At the PBE0 level, A15 Nb3Al shows a local spin moment on Nb of 0.00 Bohr magnetons.

At the B3LYP level, NbCo3 (space group P6_3mc) shows a local spin moment on Nb of 0.52 Bohr magnetons and a local spin moment on Co of 1.99 Bohr magnetons.

According to vdW-DF2, NbFeSb half-Heusler has a local spin moment on Nb of 0.00 Bohr magnetons and a local spin moment on Fe of 0.00 Bohr magnetons.

According to LAK, C14 NbMn2 has a local spin moment on Nb of 0.09 Bohr magnetons and a local spin moment on Mn of 3.50 Bohr magnetons.

At the r2SCAN-L level, GaNb4S8 (space group F-43m) shows a local spin moment on Nb of 0.08 Bohr magnetons.

According to r2SCANh, C14 Laves phase NbFe2 has a local spin moment on Nb of 0.49 Bohr magnetons and a local spin moment on Fe of 2.93 Bohr magnetons.

At the HSE level, C15 NbCo2 shows a local spin moment on Nb of 0.00 Bohr magnetons and a local spin moment on Co of 1.97 Bohr magnetons.

At the revPBE+D3 level, C15 NbCr2 shows a local spin moment on Nb of 0.00 Bohr magnetons and a local spin moment on Cr of 0.00 Bohr magnetons.

At the HSE06+D3 level, A15 Nb3Au shows a local spin moment on Nb of 0.24 Bohr magnetons.